DFT results

gas-phase oxygen transfer MoCp2 + N2O → MoOCp2 + N2 by transition-state theory with Eckart tunneling on ωB97M-V//ωB97X-D3(BJ) (remark: this method missed its lab check on rates; spin-contaminated; needs a change of spin, so may be far slower; overstated, as the saddle lies below the reactants) → log₁₀ k_∞ at 100 °C (singlet PES, k_∞ in cm³ molec⁻¹ s⁻¹) -10.5, log₁₀ k_∞ at 200 °C (singlet PES, k_∞ in cm³ molec⁻¹ s⁻¹) -11.3, log₁₀ k_∞ at 300 °C (singlet PES, k_∞ in cm³ molec⁻¹ s⁻¹) -11.8, log₁₀ k_∞ at 400 °C (singlet PES, k_∞ in cm³ molec⁻¹ s⁻¹) -12.1
the gas-phase oxidative addition Pt(CH3)2(CO) + HCl → PtH(CH3)2Cl(CO) by transition-state theory with Eckart tunneling on r²SCAN-D4//ωB97X-D3(BJ) (remark: the same calculation in ωB97M-V missed its lab check on rates; overstated, as the saddle lies below the reactants; may be far slower at low pressure) → log10 of the high-pressure-limit rate constant (cm³ molecule⁻¹ s⁻¹) at 100 °C -11.0, log10 of the high-pressure-limit rate constant (cm³ molecule⁻¹ s⁻¹) at 200 °C -11.4, log10 of the high-pressure-limit rate constant (cm³ molecule⁻¹ s⁻¹) at 300 °C -11.7, log10 of the high-pressure-limit rate constant (cm³ molecule⁻¹ s⁻¹) at 400 °C -11.8
reaction of Co(CH2CHCH2)(CO)3 with Si2H6 to form Co(SiH3)(CO)3 and SiH3CH2CHCH2 in the gas phase by transition-state theory with Eckart tunneling on PBE0-D3(BJ)//ωB97X-D3(BJ) (remark: not checked against measurements; part of the path wasn't followed, so the barrier may be higher) → log10 of the high-pressure-limit rate constant (cm³ molecule⁻¹ s⁻¹) at 100 °C -26.5, log10 of the high-pressure-limit rate constant (cm³ molecule⁻¹ s⁻¹) at 200 °C -24.0, log10 of the high-pressure-limit rate constant (cm³ molecule⁻¹ s⁻¹) at 300 °C -22.4, log10 of the high-pressure-limit rate constant (cm³ molecule⁻¹ s⁻¹) at 400 °C -21.2
gas-phase conversion of GeH4 to GeH3I via protonolysis by HI with release of H2 by transition-state theory with Eckart tunneling on r²SCAN-D4//ωB97X-D3(BJ) (remark: the same calculation in ωB97M-V missed its lab check on rates) → log10 of the high-pressure-limit rate constant (cm³ molecule⁻¹ s⁻¹) at 100 °C -32.7, log10 of the high-pressure-limit rate constant (cm³ molecule⁻¹ s⁻¹) at 200 °C -28.2, log10 of the high-pressure-limit rate constant (cm³ molecule⁻¹ s⁻¹) at 300 °C -25.3, log10 of the high-pressure-limit rate constant (cm³ molecule⁻¹ s⁻¹) at 400 °C -23.1
gas-phase silylation Si(CH3)3(N(CH3)2) + SiH4 → CH3Si(CH3)2SiH3 + HN(CH3)2 by transition-state theory with Eckart tunneling on ωB97M-V//ωB97X-D3(BJ) (remark: not checked against measurements) → log10 of the high-pressure-limit rate constant (cm³ molecule⁻¹ s⁻¹) at 100 °C -40.8, log10 of the high-pressure-limit rate constant (cm³ molecule⁻¹ s⁻¹) at 200 °C -35.1, log10 of the high-pressure-limit rate constant (cm³ molecule⁻¹ s⁻¹) at 300 °C -31.3, log10 of the high-pressure-limit rate constant (cm³ molecule⁻¹ s⁻¹) at 400 °C -28.6
gas-phase oxidative addition Rh(MeCp) + NH3 → RhH(MeCp)(NH2) by transition-state theory with Eckart tunneling on r²SCAN-D4//ωB97X-D3(BJ) (remark: the same calculation in ωB97M-V missed its lab check on rates; needs a change of spin, so may be far slower; may be far slower at low pressure) → log10 of the high-pressure-limit rate constant (cm³ molecule⁻¹ s⁻¹) for the triplet pathway at 100 °C -9.4, log10 of the high-pressure-limit rate constant (cm³ molecule⁻¹ s⁻¹) for the triplet pathway at 200 °C -9.9, log10 of the high-pressure-limit rate constant (cm³ molecule⁻¹ s⁻¹) for the triplet pathway at 300 °C -10.4, log10 of the high-pressure-limit rate constant (cm³ molecule⁻¹ s⁻¹) for the triplet pathway at 400 °C -10.7
the gas-phase ligand exchange IrF6 + Al(CH3)2Cl → IrClF5 + Al(CH3)2F by transition-state theory with Eckart tunneling on r²SCAN-D4//ωB97X-D3(BJ) (remark: not checked against measurements; in ωB97M-V at 300 °C it's limited by collisions, so only an upper bound; overstated, as the saddle lies below the reactants; the pair may be trapped as a complex; strong spin-orbit coupling is left out) → log10 of the high-pressure-limit rate constant (cm³ molecule⁻¹ s⁻¹) at 100 °C -9.6, log10 of the high-pressure-limit rate constant (cm³ molecule⁻¹ s⁻¹) at 200 °C -9.7, log10 of the high-pressure-limit rate constant (cm³ molecule⁻¹ s⁻¹) at 300 °C -10.0, log10 of the high-pressure-limit rate constant (cm³ molecule⁻¹ s⁻¹) at 400 °C -10.3
addition MoO2F2(g) + H2(g) → Mo(OH)2F2(g) by transition-state theory with Eckart tunneling on r²SCAN-D4//ωB97X-D3(BJ) (remark: not checked against measurements; needs a change of spin, so may be far slower; may be far slower at low pressure; a path in another spin may be far faster) → log₁₀ k_∞ at 100 °C (singlet PES, k_∞ in cm³ molec⁻¹ s⁻¹) -38.0, log₁₀ k_∞ at 200 °C (singlet PES, k_∞ in cm³ molec⁻¹ s⁻¹) -33.1, log₁₀ k_∞ at 300 °C (singlet PES, k_∞ in cm³ molec⁻¹ s⁻¹) -29.6, log₁₀ k_∞ at 400 °C (singlet PES, k_∞ in cm³ molec⁻¹ s⁻¹) -27.2
gas-phase reaction Ru(C2H5)Cp(CO) + HOSiH2OSiH2OH → RuH(OSiH2OSiH2OH)(C2H5)Cp(CO), second reactant: a molecular model of a pair of neighbouring silanols; surface modeled: silica by transition-state theory with Eckart tunneling on PBE0-D3(BJ)//ωB97X-D3(BJ) (remark: not checked against measurements; a proton relay through the neighboring OH wasn't searched, and can be far lower) → log10 of the high-pressure-limit rate constant (cm³ molecule⁻¹ s⁻¹) at 100 °C -26.4, log10 of the high-pressure-limit rate constant (cm³ molecule⁻¹ s⁻¹) at 200 °C -24.4, log10 of the high-pressure-limit rate constant (cm³ molecule⁻¹ s⁻¹) at 300 °C -23.1, log10 of the high-pressure-limit rate constant (cm³ molecule⁻¹ s⁻¹) at 400 °C -22.1
MoCl4 + Zn(C2H5)2 → Mo(C2H5)Cl3 + Zn(C2H5)Cl (gas-phase ligand exchange) by transition-state theory with Eckart tunneling on r²SCAN-D4//ωB97X-D3(BJ) (remark: not checked against measurements; a lower saddle may exist; overstated, as the saddle lies below the reactants) → log10 of the high-pressure-limit rate constant (cm³ molecule⁻¹ s⁻¹) at 100 °C -14.8, log10 of the high-pressure-limit rate constant (cm³ molecule⁻¹ s⁻¹) at 200 °C -14.9, log10 of the high-pressure-limit rate constant (cm³ molecule⁻¹ s⁻¹) at 300 °C -15.0, log10 of the high-pressure-limit rate constant (cm³ molecule⁻¹ s⁻¹) at 400 °C -15.0
the gas-phase oxidative addition WCp2 + CH4 → WH(CH3)Cp2 by transition-state theory with Eckart tunneling on PW6B95-D3(BJ)//ωB97X-D3(BJ) (remark: the same calculation in ωB97M-V missed its lab check on rates; needs a change of spin, so may be far slower; may be far slower at low pressure; a path in another spin may be far faster; strong spin-orbit coupling is left out) → log10 of the high-pressure-limit rate constant (cm³ molecule⁻¹ s⁻¹) for the triplet pathway at 100 °C -36.6, log10 of the high-pressure-limit rate constant (cm³ molecule⁻¹ s⁻¹) for the triplet pathway at 200 °C -31.5, log10 of the high-pressure-limit rate constant (cm³ molecule⁻¹ s⁻¹) for the triplet pathway at 300 °C -28.1, log10 of the high-pressure-limit rate constant (cm³ molecule⁻¹ s⁻¹) for the triplet pathway at 400 °C -25.7
addition OsO4(g) + NH3(g) → OsO2(NH2O)(OH)(g) by transition-state theory with Eckart tunneling on PW6B95-D3(BJ)//ωB97X-D3(BJ) (remark: not checked against measurements; may be far slower at low pressure) → log10 of the high-pressure-limit rate constant (cm³ molecule⁻¹ s⁻¹) at 100 °C -34.6, log10 of the high-pressure-limit rate constant (cm³ molecule⁻¹ s⁻¹) at 200 °C -30.0, log10 of the high-pressure-limit rate constant (cm³ molecule⁻¹ s⁻¹) at 300 °C -27.0, log10 of the high-pressure-limit rate constant (cm³ molecule⁻¹ s⁻¹) at 400 °C -24.8